compound & case & functional & remark & log10 of the number of barrier crossings per second per free site from the gas at 1 Torr, 400 °C & log10 of the number of barrier crossings per second per free site from the gas at 1 Torr, 600 °C & log10 of the number of barrier crossings per second per free site from the gas at 1 Torr, 800 °C & log10 of the number of barrier crossings per second per free site from the gas at 1 Torr, 1000 °C & log10 of the surface reaction rate constant in s⁻¹, starting from the adsorbed state, at 400 °C & log10 of the surface reaction rate constant in s⁻¹, starting from the adsorbed state, at 600 °C \\
\hline
otherwise H-covered Si(001)-2×1 & reaction SiHCl3(g) → SiHCl2* + Cl* (dissociative adsorption; SiHCl2 goes to the Si atom and Cl to the Ga atom) at the two atoms of one dimer (bare Si and bare Ga), 2.36 nm² cell & transition-state theory on HSE06-D3(BJ)//r2SCAN+rVV10 & r2SCAN+rVV10 missed its lab check on barriers & 1.3 & 1.3 & 1.4 & 1.5 & 8.4 & 9.2 \\
H-covered Si(110) & reaction BCl3(g) + H* → BCl2* + HCl(g) (exchange with a surface group; the two bonds swap partners) at a surface Si atom, slab model with a 1.25 nm² lateral cell & transition-state theory on r2SCAN+rVV10 & not checked against measurements & -10.4 & -7.4 & -5.5 & -4.2 & -1.7 & 1.5 \\